{"compound": "Y3Ge4SiBr", "space_group": "Pmmn", "method": "r²SCAN+rVV10", "net magnetization [Bohr magnetons per atom]": 0.0}
{"compound": "WO3", "space_group": "P21/c", "method": "r²SCAN+U+rVV10", "net magnetization [Bohr magnetons per atom]": 0.0}
{"compound": "Cu2MgGeO4", "space_group": "Pc", "method": "r2SCAN meta-GGA", "net magnetization [Bohr magnetons per atom]": 0.0}
{"compound": "Ba2NiNbO6", "space_group": "P63mc", "method": "r²SCAN+U", "net magnetization [Bohr magnetons per atom]": 0.1}
{"compound": "Si2OTeF4", "space_group": "Cmcm", "method": "r²SCAN+rVV10", "net magnetization [Bohr magnetons per atom]": 0.0}
{"compound": "LaBi2CuO4Br2", "space_group": "Cccm", "method": "HSE06 hybrid DFT", "net magnetization [Bohr magnetons per atom]": 0.0}
{"compound": "Ba2Zn(BO3)2", "space_group": "R-3m", "method": "r2SCAN meta-GGA", "net magnetization [Bohr magnetons per atom]": 0.0}
{"compound": "Zr3CoSi3", "space_group": "Cmcm", "method": "r2SCAN meta-GGA", "net magnetization [Bohr magnetons per atom]": 0.0}
{"compound": "CsNiV3O9", "space_group": "P-6c2", "method": "r2SCAN meta-GGA", "remark": "the magnetic order is undecided", "net magnetization [Bohr magnetons per atom]": 0.1}
{"compound": "η-AuSn4", "space_group": "Ccce", "method": "r2SCAN meta-GGA", "net magnetization [Bohr magnetons per atom]": 0.0}
{"compound": "Y7ScO12", "space_group": "C2/c", "method": "r2SCAN meta-GGA", "net magnetization [Bohr magnetons per atom]": 0.0}
{"compound": "double perovskite Ca2ScOsO6", "method": "r2SCAN meta-GGA", "net magnetization [Bohr magnetons per atom]": 0.0}
{"compound": "4H-GaSb", "space_group": "P63mc", "method": "r2SCAN meta-GGA", "net magnetization [Bohr magnetons per atom]": 0.0}
{"compound": "wadsleyite (Mg2SiO4)", "space_group": "Imma", "method": "r2SCAN meta-GGA", "net magnetization [Bohr magnetons per atom]": 0.0}
{"compound": "LiSn2As2", "space_group": "R-3m", "method": "r²SCAN+rVV10", "net magnetization [Bohr magnetons per atom]": 0.0}
{"compound": "rock-salt CoO", "space_group": "Fm-3m", "method": "HSE06 hybrid DFT", "net magnetization [Bohr magnetons per atom]": 0.0}
{"compound": "K2Ta3Ru8In2Sn5", "space_group": "P4/mmm", "method": "r²SCAN+rVV10", "net magnetization [Bohr magnetons per atom]": 0.0}
{"compound": "LiIn3Al2As4Te2", "space_group": "P-4m2", "method": "r²SCAN+rVV10", "net magnetization [Bohr magnetons per atom]": 0.0}
{"compound": "Bi2Sn3Se6", "space_group": "R-3m", "method": "r²SCAN+rVV10", "net magnetization [Bohr magnetons per atom]": 0.0}
{"compound": "TlRhGeSeS3", "space_group": "R-3", "method": "r2SCAN meta-GGA", "net magnetization [Bohr magnetons per atom]": 0.0}
{"compound": "CdBeTe2", "space_group": "P41212", "method": "r²SCAN+rVV10", "net magnetization [Bohr magnetons per atom]": 0.0}
{"compound": "Pa3BrO8", "space_group": "C2/m", "method": "r²SCAN+rVV10", "net magnetization [Bohr magnetons per atom]": 0.0}
{"compound": "Al6C3N2", "space_group": "R-3m", "method": "HSE06 hybrid DFT", "net magnetization [Bohr magnetons per atom]": 0.0}
{"compound": "TaSiAs", "space_group": "P4/nmm", "method": "r²SCAN+rVV10", "net magnetization [Bohr magnetons per atom]": 0.0}